Computed values

Task: estimate the r2SCAN result for VMnCoIr5 intermetallic in P4/mmm.
Answer: mass density 17.22 g/cm³, formation energy with respect to competing phases 39 meV per atom, cohesion energy 6.39 eV per atom and DOS at the Fermi level 0.62 per eV per atom